Simulation summary

formula & theory & remark & relative energy of substitutional Cu, referenced to the most stable Cu state there [eV] & relative energy of the substitutional Cu–vacancy pair on Al sites, referenced to the most stable Cu state there [eV] & energy of the Cu interstitial/interstitialcy relative to the lowest-energy Cu configuration there [eV] \\
\hline
Cu diffusion along the Σ5 (001) twist grain boundary in fcc Al & DFT-r2SCAN & this method missed its lab check & 0.00 & 0.40 & 0.40 \\